{"formula": "CeCl4I2K2", "sg": "C2/m", "xc": "r2SCAN+rVV10 shifted to the HSE06 gap", "zero-frequency electronic refractive index": 1.89, "high-frequency relative permittivity": 3.58, "refractive index at 589 nm": 2.06, "zero-frequency electronic birefringence Δn(0)": 0.174, "optical anisotropy Δn (589 nm)": 0.334, "optical absorption edge at 1 μm⁻¹ (direct transitions only) [eV]": 2.47}
{"formula": "NbPS6", "sg": "I4_1/acd", "xc": "r2SCAN+rVV10 shifted to the HSE06 gap", "zero-frequency electronic refractive index": 2.45, "high-frequency relative permittivity": 6.02, "refractive index at 589 nm": 2.78, "zero-frequency electronic birefringence Δn(0)": 0.020, "optical anisotropy Δn (589 nm)": 0.065, "optical absorption edge at 1 μm⁻¹ (direct transitions only) [eV]": 1.69}